DFT results

Pca2_1 HfO<sub>2</sub> (011) slab in vacuum (8 cation layers), c as the polar axis, uptake of 1 HF per surface in a 37 Å² cell
functional: r2SCAN+rVV10
remark: not checked against measurements; includes the effect of the field from its faces' net charge; it may have no barrier to the lower form; only metastable
excess stress per surface in the direction of the 5.22 Å cell edge (positive values tensile): -1.44 N/m
excess stress per surface transverse to the 5.22 Å cell edge (positive values tensile): 0.74 N/m
excess shear stress abs(σ<sub>12</sub>) per slab surface (axis 1 along the 5.22 Å lattice vector): 0.15 N/m